Computed values

compound & space group & system & functional & remark & surface energy [J/m²] \\
\hline
BaMgAg & P4/nmm & (100) surface, 7.0 Å film & SevenNet-l3i5 (machine-learned potential) & - & 0.3 \\
Ni4Pt2Co & #12 & (110) slab, 10.0 Å film & HSE06 & doubtful: it includes the strain energy of another functional's geometry & 2.0 \\
TiNi & #11 & (001) slab, 13.9 Å film & EAM (force field) & doubtful & 1.7 \\
Nb5Mo3 & P4/mmm & (110) surface, 9.1 Å film & r2SCAN+D3(BJ)-ATM & doubtful: it includes the strain energy of another functional's geometry & 2.8 \\